1. orthorhombic SiSe in #36, isolated sheet, 1-layer slab: MVS E_vac − E_VBM 5.20 eV
2. monoclinic tin hafnium fluoride (Sn₂HfF₈) in #12, isolated sheet, 1-layer slab: WC E_vac − E_VBM 6.56 eV
3. BaVRuO6 in P312, (11-20) surface, 10.2 Å film: DFT-HSE06 (remark: not the ground state) E_vac − E_VBM 6.46 eV
4. Cu2SiTe3 in Fdd2, (010) surface, 12.5 Å film: DFT-r2SCAN E_vac − E_VBM 5.06 eV
5. scheelite-type CaMoO₄ in #88, (101) facet, slab thickness = 14.2 Å: vdW-DF2 E_vac − E_VBM 6.68 eV
6. monoclinic ordered Cd₀.₂₅Zn₀.₇₅Se₀.₅Te₀.₅ in #8, (010) facet, slab thickness = 4.2 Å: DFT-HSE06 E_vac − E_VBM 6.35 eV
7. indium lead fluoride (In₂PbF₄), isolated sheet: vdW-DF2 E_vac − E_VBM 5.66 eV
8. MgGaNO in Pca21, (100) surface, 5.6 Å film: HISS E_vac − E_VBM 6.13 eV
9. monoclinic ordered Cd₀.₇₅Zn₀.₂₅S₀.₇₅Te₀.₂₅ in #8, (010) facet, slab thickness = 4.1 Å: HISS E_vac − E_VBM 6.86 eV
10. HfS2 in Fd-3m, (001) surface, 7.7 Å film: DFT-HSE06 E_vac − E_VBM 6.36 eV
11. ZnMoO4 in P2/c, (110) surface, 10.8 Å film: DFT (LDA) E_vac − E_VBM 8.39 eV
12. monoclinic AlB₅N₆ in #5, (100) facet, slab thickness = 11.9 Å: r2SCAN+rVV10 E_vac − E_VBM 7.13 eV